{"formula": "Al2Cu", "sg": "I4/mcm", "case": "free-standing (101) nanofilm (thickness 1.87 nm), atomic layers: 30, termination: Al on Cu (both surfaces), as-cut outer layer spacing: 0.34 Å, temperature: 300 K, current direction: [1-1-1], projection: atomic spheres", "xc": "r2SCAN meta-GGA", "G_layer/G_total (ballistic, layer 1 from the top, Al) [%]": 2.5, "G_layer/G_total (ballistic, layer 2 from the top, Cu) [%]": 5.3, "G_layer/G_total (ballistic, layer 3 from the top, Al) [%]": 2.0, "G_layer/G_total (ballistic, layer 4 from the top, Al) [%]": 1.9, "G_layer/G_total (ballistic, layer 5 from the top, Cu) [%]": 5.3, "G_layer/G_total (ballistic, layer 6 from the top, Al) [%]": 2.1}
{"formula": "AlNi", "sg": "Pm-3m", "case": "isolated [110] nanowire with a diameter of 0.94 nm, made, 24 atoms per unit cell, composition Al12Ni12, T = 300 K, transport along the wire axis, projected onto atomic spheres", "xc": "r2SCAN meta-GGA", "proportion of the total ballistic conductance G_bal on atoms with reduced coordination [%]": 86.0}
{"formula": "NiSi", "sg": "Pnma", "case": "free-standing (010) nanofilm (thickness 0.67 nm), 4 atomic planes, ordered array of 3.5 F adatoms per nm² on the upper surface, at 300 K, current flow in the [100] direction, resolved by projecting onto atom-centered spheres", "xc": "r2SCAN meta-GGA", "G_ads/G_total (ballistic, adsorbed F) [%]": 0.6, "proportion of the total ballistic conductance G_bal on the Ni and Si atoms of plane 1 from the top [%]": 24.0, "proportion of the total ballistic conductance G_bal on the Ni and Si atoms of plane 2 from the top [%]": 21.8, "proportion of the total ballistic conductance G_bal on the Ni and Si atoms of plane 3 from the top [%]": 23.2, "proportion of the total ballistic conductance G_bal on the Ni and Si atoms of plane 4 from the top [%]": 30.4}
{"formula": "Cu", "sg": "Fm-3m", "case": "isolated [111] nanowire with a diameter of 0.85 nm, made, longitudinal transport at 300 K, 31 atoms per period, from projections onto atom-centered spheres", "xc": "r2SCAN meta-GGA", "proportion of the total ballistic conductance G_bal on atoms with reduced coordination [%]": 75.0}